Si0.5Ge0.5(100)-(2×1), with one H on each dimer atom, N atom (in C6H18N3Zr; bonded to 2 C and Zr; one of 3 alike) of the adsorbed product of the step Si-H* + Zr(NMe2)4 → Si-Zr(NMe2)3* + HNMe2, coverage 0.82 per nm²; PBEsol ΔSCF on r2SCAN+rVV10 geometries (remark: its lab check passed, but had no case like this; one random arrangement of the alloy; the product may have lower forms); core-level N 1s binding energy (from the vacuum level of the adsorbate-free surface, calibrated to one measured line): 403.01 eV
β-Si3N4(0001) surface with 6.0 NH2 and 6.0 NH groups per nm², surface N atom (bonded to 2 H and Si, and to Hf of the adsorbate; 0.2 Å above the adsorbate-free surface's top heavy atom) beside the adsorbed product of the step N-H* + HfCp(NMe2)3 → N-Hf(NMe2)3* + CpH, areal coverage of 0.67 per square nanometer; r2SCAN ΔSCF on r2SCAN+rVV10 geometries (remark: its lab check passed, but had no case like this; the product may have lower forms); core-level N 1s binding energy (from the vacuum level of the adsorbate-free surface, calibrated to one measured line): 402.62 eV; core-level N 1s binding-energy shift (relative to the substrate's own line): 2.20 eV; initial-state part of the N 1s shift (relative to the substrate's own line): 1.49 eV; final-state (screening) part of the N 1s shift (relative to the substrate's own line): 0.71 eV
α-cristobalite SiO2(101) with 4.9 Q³ silanols/nm², N atom (in C12H31AlN3; bonded to 2 C and Al) of reacted Al(NEt2)3 (turned into C12H31AlN3 (with H from the slab, on O)), areal coverage of 0.61 per square nanometer; PBEsol ΔSCF on r2SCAN+rVV10 geometries (remark: its lab check passed, but had no case like this; other products may be lower); core-level N 1s binding energy (from the vacuum level of the adsorbate-free surface, calibrated to one measured line): 403.00 eV
Ir(111) surface with a 1/4 ML (2×2) oxygen overlayer in fcc hollow sites, N atom (bonded to 2 C and Si; one of 3 alike) of intact adsorbed SiH(NMe2)3, areal coverage of 0.98 per square nanometer; RPBE ΔSCF on r2SCAN+rVV10 geometries (remark: its lab check passed, but had no case like this; at best metastable, as a reacted form is lower); core-level N 1s binding energy (from the Fermi level, calibrated to one measured line): 398.58 eV
uncovered (111) face of copper, N atom (bonded to 2 C and Hf, and to Cu of the surface; one of 3 alike) of intact adsorbed HfCp(NMe2)3, areal coverage of 0.67 per square nanometer; PBEsol ΔSCF on r2SCAN+rVV10 geometries (remark: its lab check passed, but had no case like this); core-level N 1s binding energy (from the Fermi level, calibrated to one measured line): 398.68 eV
uncovered (110) face of molybdenum, N atom (bonded to C and N, and to 2 Mo of the surface) of intact adsorbed benzotriazole, areal coverage of 0.89 per square nanometer; PBEsol ΔSCF on r2SCAN+rVV10 geometries (remark: its lab check passed, but had no case like this); core-level N 1s binding energy (from the Fermi level, calibrated to one measured line): 399.62 eV
H/Si(100)-(2×1) (1 ML, one H per dimer atom), N atom (in C6H18N3Sn; bonded to 2 C and Sn; one of 3 alike) of reacted Sn(NMe2)4 (split into C6H18N3Sn (on Si) and C2H6N (on Si)), areal coverage of 0.85 per square nanometer; PBEsol ΔSCF on r2SCAN+rVV10 geometries (remark: its lab check passed, but had no case like this; other products may be lower); core-level N 1s binding energy (from the vacuum level of the adsorbate-free surface, calibrated to one measured line): 402.46 eV
uncovered (0001) face of ruthenium, N atom (bonded to 2 C and Si, and to Ru of the surface; one of 2 alike) of intact adsorbed SiMe2(NMe2)2, areal coverage of 0.99 per square nanometer; PBEsol ΔSCF on r2SCAN+rVV10 geometries (remark: its lab check passed, but had no case like this); core-level N 1s binding energy (from the Fermi level, calibrated to one measured line): 399.78 eV
OH-terminated m-HfO2(-111) (terminal OH: 2.3 nm⁻², bridging OH: 2.3 nm⁻²), N atom (in C12H30HfN3; bonded to 2 C and Hf) of the adsorbed product of the step O-H* + Hf(NEt2)4 → O-Hf(NEt2)3* + HNEt2, areal coverage of 0.76 per square nanometer; HSE06 ΔSCF on r2SCAN+rVV10 geometries (remark: its lab check passed, but had no case like this; the product may have lower forms); core-level N 1s binding energy (from the vacuum level of the adsorbate-free surface, calibrated to one measured line): 402.44 eV
clean TiN(100), surface N atom (bonded to 5 Ti, and to Si of the adsorbate; 0.1 Å above the adsorbate-free surface's top heavy atom) beside intact adsorbed SiH2Cl2, areal coverage of 0.86 per square nanometer; RPBE ΔSCF on r2SCAN+rVV10 geometries (remark: its lab check passed, but had no case like this; at best metastable, as a reacted form is lower); core-level N 1s binding energy (from the Fermi level, calibrated to one measured line): 397.54 eV; core-level N 1s binding-energy shift (relative to the substrate's own line): 0.32 eV
hydroxylated alpha-phase Al2O3 (0001) with 15.3 × 10¹⁴ bridging OH groups per cm², N atom (in C4H13N2Si; bonded to 2 C and Si; accepting an H bond from O; one of 2 alike) of the adsorbed product of the step O-H* + SiH(NMe2)3 → O-SiH(NMe2)2* + HNMe2, areal coverage of 0.73 per square nanometer; r2SCAN ΔSCF on r2SCAN+rVV10 geometries (remark: its lab check passed, but had no case like this; the product may have lower forms); core-level N 1s binding energy (from the vacuum level of the adsorbate-free surface, calibrated to one measured line): 403.08 eV
uncovered (111) face of rhodium, N atom (in C4H13NSi2; bonded to H and 2 Si, and to Rh of the surface) of reacted SiMe3(NHSiMe3) (split into C4H13NSi2 (on Rh) and 2 × CH3 (on Rh)), areal coverage of 1.01 per square nanometer; r2SCAN ΔSCF on r2SCAN+rVV10 geometries (remark: its lab check passed, but had no case like this; other products may be lower); core-level N 1s binding energy (from the Fermi level, calibrated to one measured line): 398.07 eV